Calculated properties

r2SCAN+U run on RbMn2PuI8 [P-3] finished: other spins edge below the valence band top = 0.24 eV, other spins edge above the conduction band bottom = 1.71 eV
r2SCAN+U run on Ba2CuZnFe2F14 [C2/c] finished: elastic constant (C11) = 81.4 GPa, elastic constant (C12) = 55.6 GPa, elastic constant (C13) = 30.0 GPa, elastic constant (C22) = 111 GPa, elastic constant (C23) = 43.5 GPa, elastic constant (C33) = 116 GPa
DFT-r2SCAN run on Y4PdGa3 [Pmm2] finished: states at the Fermi level = 0.74 per eV per atom
DFT-r2SCAN run on In7Cr9S24 [Cm] finished: nearest neighbours (Cr–S) = 2.37 Å, nearest neighbours (In–S) = 2.45 Å